We ran DFT (r2SCAN) on an O atom (bonded to 1 In and 2 Ga; 3.04 Å from the defect) at an O vacancy (charge 0; the missing O was bonded to 2 In and 2 Ga; nearest metals In at 2.0 Å, Ga at 2.0 Å, Ga at 2.4 Å, In at 2.9 Å and In at 3.4 Å) in amorphous In-Ga-O with In:Ga = 1:1 (remark: such values missed their lab check; a learned potential made the glass) and found that its C_Q(¹⁷O) is 4.99 MHz and its η (EFG) is 0.24.
We ran PBEsol + SOC + Landauer transport on the P-decorated Σ9 (114)[1-10] symmetric tilt grain boundary in bcc W (interstitial solute, N/A = 4.69 nm⁻²) (remark: the same calculation in r2SCAN missed its lab check on pure metals' clean boundaries; the solute changed the boundary's structure; may not be converged) and found that its ΔγGB (specific resistance change from the clean GB) is 0.41 fΩ m², its specific resistance is 2.00 fΩ m², its mean electron reflectance is 61.8 % and its area-normalized Landauer conductance is 0.3083 ×10¹⁵ S/m².
When Pd_Al in corundum (alumina) (charge -2, spin 1/2, about C1 symmetry, nucleus: O with 3 Al at 1.75 to 1.87 Å and 1 Pd at 2.13 Å, 2.13 Å from the atom with the most spin) is calculated with hybrid DFT (HSE06), the PAW-sphere p spin population of the atom is 0.011 electrons.
We ran r2SCAN+rVV10 on rutile TiO2 with 2 Al for Ti and 1 O vacancy in 8 formula units (lowest arrangement found, (101) film strained 50% of the way to the lattice of SnO2, space group P1, the ideal rutile cell's axes) (remark: not checked against measurements; the film keeps a shear from its dopants' order) and found that its unit cell parameter a is 4.618 Å, its cell length b is 4.641 Å and its unit-cell dimension c is 2.937 Å.